Calculated properties

p(2×2) asymmetric-dimer reconstruction of clean Si(100), Cl atom (bonded to B; one of 3 alike) of intact adsorbed BCl3, adsorbed at a surface density of 0.85 × 10¹⁴ per cm² | r²SCAN ΔSCF on r²SCAN+rVV10 geometries (remark: its lab check passed, but had no case like this; at best metastable, as a reacted form is lower) | Cl 2p3/2 binding energy (referenced to the vacuum level of the adsorbate-free surface, calibrated to one measured line): 203.24 eV
bare Ru(0001) surface, Cl atom (bonded to 3 Ru of the surface) of the adsorbed product of the step MoOCl4 → MoOCl3* + Cl*, adsorbed at a surface density of 0.99 × 10¹⁴ per cm² | RPBE ΔSCF on r²SCAN+rVV10 geometries (remark: its lab check passed, but had no case like this; the product may have lower forms) | Cl 2p3/2 core-level binding energy relative to EF (calibrated against one experimental peak): 198.88 eV
clean RuAl(110) surface, Cl atom (in CH3AlCl; bonded to Al, and to Ru of the surface) of reacted AlMeCl2 (split into CH3AlCl (on Ru) and Cl (on Al and Ru)), adsorbed at a surface density of 1.00 × 10¹⁴ per cm² | PBEsol ΔSCF on r²SCAN+rVV10 geometries (remark: its lab check passed, but had no case like this; other products may be lower) | Cl 2p3/2 core-level binding energy relative to EF (calibrated against one experimental peak): 198.74 eV
(111) surface of iridium with 25% of its fcc hollows occupied by oxygen in a 2×2 superstructure, Cl atom (bonded to 2 Ir of the surface) of reacted SiCl4 (split into Cl3Si (on Ir and O) and Cl (on Ir)), adsorbed at a surface density of 0.98 × 10¹⁴ per cm² | r²SCAN ΔSCF on r²SCAN+rVV10 geometries (remark: its lab check passed, but had no case like this; other products may be lower) | Cl 2p3/2 core-level binding energy relative to EF (calibrated against one experimental peak): 198.08 eV
bare α-Al2O3(0001), Cl atom (in Cl4Mo; bonded to Mo; one of 2 alike) of the adsorbed product of the step MoCl5 → MoCl4* + Cl*, coverage 0.73 per nm² | r²SCAN ΔSCF on r²SCAN+rVV10 geometries (remark: its lab check passed, but had no case like this; the product may have lower forms) | Cl 2p3/2 binding energy (referenced to the vacuum level of the adsorbate-free surface, calibrated to one measured line): 203.19 eV
non-crystalline SiO2 carrying 4.1 Si-CH3 terminations per nm² of surface, Cl atom (bonded to Al) of intact adsorbed AlMe2Cl, adsorbed at a surface density of 0.69 × 10¹⁴ per cm² | PBEsol ΔSCF on r²SCAN+rVV10 geometries (remark: its lab check passed, but had no case like this; one small patch, and a learned potential made the glass) | Cl 2p3/2 binding energy (referenced to the vacuum level of the adsorbate-free surface, calibrated to one measured line): 203.27 eV
Mo(110)-(2×1) with 0.5 ML of O in threefold hollow sites, Cl atom (in Cl2Ti; bonded to Ti) of reacted TiCl4 (split into Cl2Ti (on Mo and O) and 2 × Cl (on Mo)), adsorbed at a surface density of 0.89 × 10¹⁴ per cm² | PBEsol ΔSCF on r²SCAN+rVV10 geometries (remark: its lab check passed, but had no case like this; other products may be lower) | Cl 2p3/2 core-level binding energy relative to EF (calibrated against one experimental peak): 198.40 eV
hydroxyl-covered monoclinic ZrO2(001) with a bridging OH density of 7.5 × 10¹⁴ cm⁻², Cl atom (in Cl3Hf; bonded to Hf; one of 2 alike) of the adsorbed product of the step O-H* + HfCl4 → O-HfCl3* + HCl, adsorbed at a surface density of 0.93 × 10¹⁴ per cm² | PBEsol ΔSCF on r²SCAN+rVV10 geometries (remark: its lab check passed, but had no case like this; the product may have lower forms) | Cl 2p3/2 binding energy (referenced to the vacuum level of the adsorbate-free surface, calibrated to one measured line): 203.23 eV